Simulation summary

Task: estimate the r²SCAN result for BaMgThTiO6 [Pc, No. 7].
Answer: magnetization M 0.00 Bohr magnetons per atom

Q: What does r²SCAN give for BaS8 [C2/c]?
A: The magnetization M is 0.00 Bohr magnetons per atom.

Task: estimate the r2SCANh result for Cu3AlSi2B12 [P4_2/mmc, No. 131].
Answer: magnetization M 0.00 Bohr magnetons per atom

Q: What does r²SCAN give for NiHf2S4 [Fd-3m, No. 227]?
A: The magnetization M is 0.00 Bohr magnetons per atom.

Q: What does r²SCAN give for MgAg2Sn [Fm-3m, No. 225]?
A: The magnetization M is 0.00 Bohr magnetons per atom.

Task: estimate the r2SCAN+U result for Na5Cu3Ti4O12 [C2/m, No. 12].
Answer: magnetization M 0.00 Bohr magnetons per atom

Q: What does r2SCAN+rVV10 give for YScTe6 [Pmmn, No. 59]?
A: The magnetization M is 0.00 Bohr magnetons per atom.

Q: What does r2SCAN+rVV10 give for AgScSe2 [R-3m, No. 166]?
A: The magnetization M is 0.00 Bohr magnetons per atom.

Q: What does r2SCAN+rVV10 give for Ca2Pb3Si3O11 [P-6]?
A: The magnetization M is 0.00 Bohr magnetons per atom.

Task: estimate the r²SCAN result for Sn2GeTe3 [P3_1, No. 144].
Answer: magnetization M 0.00 Bohr magnetons per atom

Q: What does PBEsol give for AgBiTeSe [R3m]?
A: The magnetization M is 0.00 Bohr magnetons per atom.

Task: estimate the r²SCAN result for KBaMgGaS4 [I-4, No. 82].
Answer: magnetization M 0.00 Bohr magnetons per atom

Q: What does r²SCAN give for Sn4MoO11 [P-1, No. 2]?
A: The magnetization M is 0.00 Bohr magnetons per atom.

Task: estimate the HSE06 result for GaSb (gallium(III) antimonide).
Answer: magnetization M 0.00 Bohr magnetons per atom

Q: What does r2SCAN+rVV10 give for MgGa2Se2Br2 [R-3m, No. 166]?
A: The magnetization M is 0.00 Bohr magnetons per atom.

Task: estimate the r2SCAN+rVV10 result for MgH2Te2 [P-3m1, No. 164].
Answer: magnetization M 0.00 Bohr magnetons per atom

Task: estimate the r²SCAN result for Ti5C4H [P3m1].
Answer: magnetization M 0.00 Bohr magnetons per atom

Q: What does r2SCAN+rVV10 give for Li6Cd5SnSb4 [I-4, No. 82]?
A: The magnetization M is 0.00 Bohr magnetons per atom.

Q: What does r2SCAN+rVV10 give for BeSiSe3 [Cc, No. 9]?
A: The magnetization M is 0.00 Bohr magnetons per atom.

Q: What does r²SCAN give for HgP2 [Pna21]?
A: The magnetization M is 0.00 Bohr magnetons per atom.

Q: What does r²SCAN give for CuInAs2Se6 [P31c, No. 159]?
A: The magnetization M is 0.00 Bohr magnetons per atom.

Q: What does r2SCAN+D4 give for HfSi2As2S2 [P-3m1]?
A: The magnetization M is 0.00 Bohr magnetons per atom.

Q: What does r²SCAN give for NbCuSi [Pnma]?
A: The magnetization M is 0.00 Bohr magnetons per atom.

Task: estimate the r²SCAN result for Ni6Be5Zn3 [P4/mmm, No. 123].
Answer: magnetization M 0.00 Bohr magnetons per atom

Task: estimate the r²SCAN result for PoO3 (polonium(VI) oxide) [R-3c, No. 167].
Answer: magnetization M 0.00 Bohr magnetons per atom

Task: estimate the r²SCAN result for K5Na2Mg7H8F13 [P-4m2, No. 115].
Answer: magnetization M 0.00 Bohr magnetons per atom

Q: What does r²SCAN give for SbAs3O6 [R3c, No. 161]?
A: The magnetization M is 0.00 Bohr magnetons per atom.

Task: estimate the r²SCAN result for Zr5NCl3 [P-3m1].
Answer: magnetization M 0.00 Bohr magnetons per atom

Task: estimate the r2SCAN+rVV10 result for SiNF [P6_3mc, No. 186].
Answer: magnetization M 0.00 Bohr magnetons per atom

Q: What does PBEsol give for Os8Al4Ge3Si6 [Cc, No. 9]?
A: The magnetization M is 0.00 Bohr magnetons per atom.

Q: What does r²SCAN give for Zr2Ru3SiTe [R3m, No. 160]?
A: The magnetization M is 0.00 Bohr magnetons per atom.

Q: What does r²SCAN give for AlV4Se8 [F-43m, No. 216]?
A: The magnetization M is 0.54 Bohr magnetons per atom.